SrMgCu2Ag2 (P-3m1) by HSE12s (remark: without LO-TO splitting) => highest optical phonon frequency at Γ 192 cm-1
TaRh7 (Fm-3m) by PET-MAD-S 1.6 (machine-learned potential) (remark: without LO-TO splitting) => highest optical phonon frequency at Γ 244 cm-1
half-Heusler TiPtGe, +2% uniaxial deformation along [001] by WC (remark: without LO-TO splitting) => highest optical phonon frequency at Γ 246 cm-1
FeB-type HfSi (Pnma) by DFT (r2SCAN) (remark: without LO-TO splitting) => highest optical phonon frequency at Γ 408 cm-1
Y2CuPd (Fm-3m) by PET-MAD-S 1.6 (machine-learned potential) (remark: without LO-TO splitting) => highest optical phonon frequency at Γ 168 cm-1
TbNbSi (No. 129) by PET-OMat-S (machine-learned potential) (remark: without LO-TO splitting) => highest optical phonon frequency at Γ 301 cm-1
Ba₂SrGa₂ (No. 164) by MACE-MPA-0 (machine-learned potential) (remark: without LO-TO splitting) => highest optical phonon frequency at Γ 120 cm-1
InGa₃P₂Sb₂ (No. 38) by DFT (PBEsol) (remark: without LO-TO splitting) => highest optical phonon frequency at Γ 320 cm-1
TlCdFBr₂ (No. 11), biaxially strained by -0.5% in the (001) plane by r²SCAN+rVV10 (remark: without LO-TO splitting) => highest optical phonon frequency at Γ 334 cm-1
PtAu₃ (No. 12) by EAM (force field) (remark: without LO-TO splitting) => highest optical phonon frequency at Γ 134 cm-1
Mo₂Ru₃Ni (No. 156), [112̄0]–[11̄00] shear strain: +0.75% by DFT (PBEsol) (remark: without LO-TO splitting) => highest optical phonon frequency at Γ 257 cm-1
VNi2Si2 (I4/mmm), on the lattice of TaNi2Si2 by DFT (PBEsol) (remark: without LO-TO splitting) => highest optical phonon frequency at Γ 569 cm-1